{"formula": "Pd₂Te₂SeS", "case": "Br_Se in a sheet, substitution level 1/4", "xc": "HISS", "remark": "doubtful", "work function [eV]": 6.45}
{"formula": "BaCu₂Si(100)", "sg": "#59", "case": "4.2 Å thick film", "xc": "r2SCAN+SOC", "work function [eV]": 2.93}
{"formula": "ZrV₄Ru₅(110)", "sg": "#123", "case": "8.4 Å thick film", "xc": "DFT (PBEsol)", "work function [eV]": 4.65}
{"formula": "Cr₃CAs(110)", "sg": "#63", "case": "5.6 Å thick film", "xc": "r2SCAN meta-GGA", "remark": "not the ground state; doubtful", "work function [eV]": 4.02}